Simulation summary

Within r2SCAN+rVV10, As5 Ba2 In5 in Pnma is found to have an elastic constant (C11) of 75.8 GPa, an elastic constant (C12) of 32.0 GPa, an elastic constant (C13) of 23.0 GPa, an elastic constant (C22) of 94.4 GPa, an elastic constant (C23) of 26.5 GPa and an elastic constant (C33) of 93.2 GPa. LiYSiO4 in P21/c was studied in DFT-r2SCAN, where its elastic constant (C44) equals 45.4 GPa, its elastic constant (C55) equals 53.4 GPa, its elastic constant (C66) equals 68.1 GPa, its elastic constant (C15) equals 4.7 GPa, its elastic constant (C25) equals 6.9 GPa and its elastic constant (C35) equals -2.5 GPa. Ge1 Se3 V1 in P2<sub>1</sub>/m was studied in r2SCAN+rVV10, where its elastic constant (C46) equals -2.2 GPa. Within DFT-r2SCAN, C1 Ca1 O5 Te1 in Pbca is found to have an elastic constant (C11) of 65.7 GPa, an elastic constant (C12) of 37.8 GPa, an elastic constant (C13) of 51.7 GPa, an elastic constant (C22) of 119 GPa, an elastic constant (C23) of 47.7 GPa and an elastic constant (C33) of 129 GPa.